First-principles data

Formula, Symmetry, System, Method, Remark, Result, experiment
TiCr3N2, "Imm2, no. 44", -, PET-OMat-S (machine-learned potential), doubtful: it relaxed to a cell whose proportions differ from the given one's by over 8%, E_form -0.59 eV atom⁻¹, -
SnO2, P42/nmc, at 2 GPa, MACE-MPA-0+D3(BJ) (machine-learned potential), without LO-TO splitting, top zone-centre optical mode 694 cm⁻¹, "SnO2 (rutile, P42/mnm) at ambient pressure: highest zone-centre phonon 776 cm⁻¹ (B2g Raman)"
ScCrInC, "P-6m2, no. 187", -, DFT (PBEsol), -, density of states N(E) averaged over approximately EF ± 0.2 eV 0.777 states/eV per atom; spin polarization near the Fermi level 38.13 %; largest atomic spin magnetic moment 1.349 μB, -
ordered GaP0.5As0.5, "Pmn21, no. 31", -, mBJ, doubtful, electron effective mass 0.22 m0, -
A15-type V3Ge, -, [111] axis strained uniaxially by +3%, PET-OMAD-S (machine-learned potential), -, "strain energy Es 6.182 meV/atom; uniaxial stress (+ tensile, − compressive) 5.154 GPa", -
B1 SiC, -, -, DFT (LDA), -, "density of states N(E) averaged over approximately EF ± 0.2 eV 0.129 states/eV per atom; E − E(P63mc, form 1) 674.8 meV/atom; mean Fermi velocity ⟨vF⟩ 5.099 10⁵ m/s", -
TiMoSi4, "Amm2, no. 38", [100] axis strained uniaxially by +1.6%, PET-OMAD-S (machine-learned potential), -, mean atomic volume 13.8 Å³ per atom, -
TiNbCSi, "R3m, no. 160", external pressure of 10 GPa, DFT (PBE), -, a 3.027 Å; unit cell dimension c 19.63 Å; density 5.787 g/cm3; average nearest-neighbour interatomic distance 2.252 Å; d_min(Nb–first shell) 2.166 Å; longest center-to-vertex distance in the Nb coordination polyhedron 2.166 Å, -
ordered Sc0.5Ga0.5N, "P-4m2, no. 115", -, PET-MAD-S 1.6 (machine-learned potential), -, E_form -1.20 eV atom⁻¹, -
ordered ZnS0.5Se0.5, "P-4m2, no. 115", -, PBE+D3(BJ), -, mean atomic volume 21.0 Å³ per atom, -
MoSeTe, "P-3m1, no. 164", -3.6% (0001) biaxial strain, PBE+D3(BJ), -, mean atomic volume 20.7 Å³ per atom, -
CoPtGeSi, P4mm, -, DFT (LDA), -, theoretical energy band gap 0.00 eV, -
zinc-blende SiGe, F-43m, +1.12% shear strain between [110] and [001], Tersoff (force field), -, softest optical mode frequency at q = 0 (negative if unstable) 443.5 cm⁻¹, -
ScPb2BiO6, "Pmm2, no. 25", -, DFT (r2SCAN), doubtful: the gap is so narrow that the bands may be inverted, electron effective mass 0.56 m0, -
RuFeCTe, "Pmn21, no. 31", -, DFT (PBE), -, density of states N(E) averaged over approximately EF ± 0.2 eV 0.743 states/eV per atom; largest atomic spin magnetic moment 1.454 μB, -
CdHfO3, "C2/m, no. 12", -, HSE06@PBE, -, theoretical energy band gap 4.07 eV, -
Zn6SSe5, "Cm, no. 8", -, DFT (PBE), -, mean distance between the zinc site and the 4 closest atoms 2.462 Å, -
ordered ReS1.5Te0.5, "P3m1, no. 156", -, DFT (PBEsol), -, density of states N(E) averaged over approximately EF ± 0.2 eV 0.818 states/eV per atom; largest atomic spin magnetic moment 0.000 μB, -
K3P, "P63/mmc, no. 194", -, DFT (PBE), -, mean atomic volume 36.2 Å³ per atom, -
SnSiC2, P-4m2, on the lattice of TiSiC2, DFT (PBE), -, softest optical mode frequency at q = 0 (negative if unstable) 241.2 cm⁻¹, -
Mg3ZnSe4, R-3m, at 6 GPa, DFT (r2SCAN), -, theoretical energy band gap 1.50 eV, -
NbW3S8, "Pmm2, no. 25", +0.5% (010) biaxial strain, PBE+D3(BJ), doubtful, density of states N(E) averaged over approximately EF ± 0.4 eV 0.229 states/eV per atom, -
Si3CGe2, "P3m1, no. 156", -, GFN1-xTB (tight binding), -, mean atomic volume 18.9 Å³ per atom, -
ordered NiGe0.25Si0.75, "R3, no. 146", +2.4% (0001) biaxial strain, DFT (r2SCAN), -, a 6.513 Å; unit cell dimension c 7.700 Å; density 6.897 g/cm3; average nearest-neighbour interatomic distance 2.366 Å; d_min(Ge–first shell) 2.375 Å; longest center-to-vertex distance in the Ge coordination polyhedron 2.505 Å, -
AlN, "P-6m2, no. 187", -, DFT (PBEsol), -, density 3.856 g/cm3; average nearest-neighbour interatomic distance 2.072 Å; a 2.817 Å; unit cell dimension c 2.568 Å; d_min(Al–any atom) 2.072 Å, "AlN (hexagonal, P63mc): density 3.26 g/cm³ (theoretical)"
SnZnSeTe, P4/mmm, -, DFT (PBEsol), -, density of states N(E) averaged over approximately EF ± 0.2 eV 0.308 states/eV per atom; mean Fermi velocity ⟨vF⟩ 6.974 10⁵ m/s, -
antiperovskite La3InN, Pm-3m, "+2.4% biaxial strain in the (001) plane, other dimensions held", DFT (PBEsol), -, density of states N(E) averaged over approximately EF ± 0.2 eV 0.525 states/eV per atom; strain energy Es 15.24 meV/atom; mean in-plane stress σ∥ (positive = tensile) 3.764 GPa, -
Li2Pd3SSe8, "R-3m, no. 166", -, DFT (PBE), -, density 5.410 g/cm3; average nearest-neighbour interatomic distance 2.531 Å; a 7.660 Å; unit cell dimension c 18.07 Å; avg. 1NN shell distance (Se site) 2.544 Å, -
In2AlP2As, "I-4m2, no. 119", -, DFT (r2SCAN), -, elastic Debye temperature θD 328.3 K, -
SrMgF4, "P4/mmm, no. 123", -, DFT (r2SCAN), -, E_form -3.83 eV atom⁻¹, -
RuCo2NiSi8, "R3m, no. 160", "ε = -3% along [0001], all other strain components zero", DFT (PBEsol), -, density of states N(E) averaged over approximately EF ± 0.4 eV 0.322 states/eV per atom, -
Mg2Zn3O5, R3m, -, rigid-ion Morse (force field), -, mean atomic volume 11.8 Å³ per atom, -